DFT-HSE06 gives Mg on the Al site adjacent to a N monovacancy (Mg_Al–V_N) in aluminum nitride (charge +1, spin 1/2, about Cs symmetry, nucleus: N with 4 Al at 1.84 to 1.92 Å, 1.84 Å from the atom with the most spin, mean of 2 alike) a smallest-magnitude principal value of the ¹⁴N hyperfine tensor of 3.34 MHz, a principal component of A(¹⁴N) with the second-largest magnitude of 3.37 MHz, a largest-magnitude principal value of the ¹⁴N hyperfine tensor of 7.16 MHz and a core-polarization contribution to the ¹⁴N isotropic hyperfine coupling constant of -1.09 MHz.